Simulation summary

Crystal	Space group	System	Theory	Remark	Lowest phonon resonance frequency (sharp or broad resonance) in the scattering phase shifts [THz]
wurtzite AlN	-	molybdenum on the aluminum site (Mo_Al), in the q = +3 charge state	HSE06 (partly with r²SCAN force constants) + T-matrix	not checked against measurements; the defect's scattering is probably a little low; a charged defect's resonance can depend on the cell's size; from a small supercell, whose images affect the defect strongly	4.9
diamond-cubic Ge	Fd-3m	substitutional bismuth (Bi_Ge), in the q = +1 charge state	r²SCAN + T-matrix	not checked against measurements	1.7
4H-SiC	-	aluminum on the carbon site (Al_C), Al_C(h) in 4H, charge state +3, 2 unpaired e⁻, off-center relaxation into an interstitial–vacancy-pair-like geometry	r²SCAN + T-matrix	not checked against measurements; the defect's scattering is probably a little low; a charged defect's resonance can depend on the cell's size; leaves out scattering by the defect's spin or reorientation	5.1
wurtzite GaN	P63mc	sodium in an interstitial position (Na_i), in the q = +1 charge state	PBEsol (partly with r²SCAN force constants) + T-matrix	not checked against measurements; the defect's scattering is probably a little low; a charged defect's resonance can depend on the cell's size	7.6
ZB InP	-	cobalt on the indium site (Co_In), q = -1, spin state 2S = 3	PBEsol (partly with r²SCAN force constants) + T-matrix	not checked against measurements; the defect's scattering is probably a little low; a charged defect's resonance can depend on the cell's size; leaves out scattering by the defect's spin or reorientation	2.8
baddeleyite (ZrO2)	-	oxygen monovacancy (V_O), O site, CN = 4, charge state q = +2	HSE06 (partly with r²SCAN force constants) + T-matrix	not checked against measurements; the defect's scattering is probably a little low; a charged defect's resonance can depend on the cell's size; the host's anharmonic force constants fit less well than usual; a lower structure may have been missed; this charge state may not be the stable one	5.7
diamond cubic Si	Fd-3m	interstitial Mg, charge +2	PBEsol (partly with r²SCAN force constants) + T-matrix	not checked against measurements	6.6
magnesium oxide (MgO)	Fm-3m	yttrium on the magnesium site (Y_Mg), in the q = +1 charge state	HSE06 (partly with r²SCAN force constants) + T-matrix	not checked against measurements; the defect's scattering is probably a little low; a charged defect's resonance can depend on the cell's size	5.6
wurtzite ZnO	-	cerium on the zinc site (Ce_Zn), in the q = +2 charge state	HSE06 (partly with r²SCAN force constants) + T-matrix	not checked against measurements; the defect's scattering is probably a little low; a charged defect's resonance can depend on the cell's size	1.4
zinc-blende BP	F-43m	cobalt on the boron site (Co_B), net charge: +1, unpaired electrons: 1	PBEsol (partly with r²SCAN force constants) + T-matrix	not checked against measurements; leaves out scattering by the defect's spin or reorientation; rough, as its spin state depends on the k-points	3.0
alpha-Ga2O3	R-3c	zinc on the gallium site (Zn_Ga), in the q = -1 charge state	r²SCAN + T-matrix	not checked against measurements; the defect's scattering is probably a little low; a charged defect's resonance can depend on the cell's size	4.1
ZnInGaO4	R3m	N on O's site, ordered model, (3 Ga + 1 Zn)-coordinated O site, charge -1	r²SCAN + T-matrix	not checked against measurements; the defect's scattering is probably a little low; a charged defect's resonance can depend on the cell's size; the real, disordered material conducts heat much less well	2.4
BN	F-43m	lithium in an interstitial position (Li_i), in the q = +1 charge state	r²SCAN + T-matrix	not checked against measurements; the defect's scattering is probably a little low; a charged defect's resonance can depend on the cell's size	23
C	Fd-3m	iron in an interstitial position (Fe_i), net charge: +1, unpaired electrons: 1	HSE06 (partly with r²SCAN force constants) + T-matrix	not checked against measurements; leaves out scattering by the defect's spin or reorientation; from a small supercell, whose images affect the defect strongly	5.6
zinc-blende GaP	F-43m	aluminum in an interstitial position (Al_i), in the q = +1 charge state	PBEsol (partly with r²SCAN force constants) + T-matrix	not checked against measurements; the defect's scattering is probably a little low; a charged defect's resonance can depend on the cell's size	2.0
alpha-Al2O3	R-3c	Ba on Al's site, charge -1, Ba relaxed off the site	r²SCAN + T-matrix	not checked against measurements; the defect's scattering is probably a little low; a charged defect's resonance can depend on the cell's size	3.8
beta-Si3N4	P63/m	Zn on Si's site, charge -2	r²SCAN + T-matrix	not checked against measurements; the defect's scattering is probably a little low; a charged defect's resonance can depend on the cell's size; this method makes the pure crystal's conductivity far too high	4.6
zinc-blende GeSi	-	nitrogen in an interstitial position (N_i), ordered structure, +1 charge state	HSE06 (partly with r²SCAN force constants) + T-matrix	not checked against measurements; rough, as its electronic state depends on the k-points; the real, disordered material conducts heat much less well	1.8